First-principles data

Compound & Symmetry & Case & Theory & Remark & Result \\
\hline
SrPtIn & P31m, no. 157 & Sn_In, 1 in every 9 substituted & HSE12 & - & mean density of states in a window of roughly ±0.4 eV centred on E_F 0.377 states/eV per atom \\
Cs2OsO2Cl4 & I4/mmm, no. 139 & (1 0 0) facet, film thickness 14.4 Å & HISS & - & conduction band minimum below the vacuum level 3.7 eV \\
Fe4Al3Ge & P4/mmm, no. 123 & Pb_Al (site 2 of 2), 1 in every 12 substituted & PBEsol & doubtful & net spin magnetic moment per cell 6.037 μB \\
Y2I3 & C2/m, no. 12 & Zr_Y (9-fold site), 1 in every 12 substituted & rVV10 & - & energy of substitution 1.2 eV \\
MoZn3 & Pm-3m, no. 221 & neutral C_i, Zn-rich environment, 32 atoms per supercell & PET-OMAD-S (machine-learned potential) & - & formation energy 1.8 eV \\
CsTl2NbTe4 & I-42m & (100) surface, 12.3 Å film & HSE06 & - & conduction band minimum below the vacuum level 3.7 eV \\
chalcopyrite CdSnSb2 & - & (1 1 0) facet, film thickness 13.8 Å & PET-MAD-S 1.6 (machine-learned potential) & - & E_surf 0.5 J m⁻² \\
Cu3P2O8 & R3 & Si substituting for P (site 2 of 2), 1 in 4 & r²SCAN-L & not the ground state & net spin magnetic moment per cell 5 μB; maximum spin magnetic moment on a single atom 0.615 μB \\